Simulation summary

| compound | space group | case | method | hole eff. mass (directional harmonic avg.) [m₀] | E_strained − E_unstrained [meV per atom] | average in-plane stress (tensile positive) [GPa] |
|---|---|---|---|---|---|---|
| Y6ScInN8 | C2/m | -1% biaxial strain in the (001) plane | PBEsol | 0.504 | 3.424 | -3.923 |